Simulation summary

With DFT-PBEsol, we obtain for Al1 Cs1 O4 Si1 [P1] a configurational energy (Pna21 ordering taken as zero) of 54.48 meV/atom.
Calculations on Cd1 Ti1 [P4/nmm] with DFT-PBE yield an average DOS within approximately ±0.2 eV of the Fermi level of 0.634 states/eV per atom and a mean magnitude of the group velocity on the Fermi surface of 3.451 10⁵ m/s.
With DFT-PBEsol, we obtain for Nb1 Si6 Ta2 [C222] (uniaxially strained by +2.4% along [010]) a maximum first-shell bond length around tantalum of 2.823 Å and a mean lateral strain ε_lat of -0.385 %.
With PBE+U, we obtain for Al1 Cr1 Ni1 O4 [Imma] a highest spin moment of any atom of 2.940 Bohr magnetons.
With GFN1-xTB (tight binding), we obtain for Sn2Ge3 [Cm] (remark: without LO-TO splitting) an ω_max(Γ) of 264 cm^-1.
With DFT-PBEsol, we obtain for ordered Ga0.6Al0.4P0.6As0.4 [R3m] an electron band mass of 0.35 mₑ.
Calculations on Mo1 Nb1 S3 Se1 [P3m1] with GFN1-xTB (tight binding) (remark: without LO-TO splitting) yield an ω_max(Γ) of 389 cm^-1.
Calculations on Ga2CO [P-6m2] with DFT-PBEsol yield an average volume per atom of 11.6 Å^3/atom.
With DFT-PBE, we obtain for ordered CdS0.5Se0.5 [P6_3mc] (remark: without LO-TO splitting) an ω_max(Γ) of 276 cm^-1.
With PET-OMAD-S (machine-learned potential), we obtain for C1 N4 Nb3 V2 [Immm] (remark: without LO-TO splitting) an ω_max(Γ) of 720 cm^-1.
Calculations on rhombohedral germanium monotelluride (under 6 GPa) with PBEsol0 yield a calculated smallest direct gap of 0.979 eV.
Calculations on C2 In2 Mn3 Re3 [P-4m2] (biaxially strained by -1.5% in the (001) plane) with DFT-PBE (remark: not the ground state) yield a magnetization M of 0.64 Bohr magnetons per atom.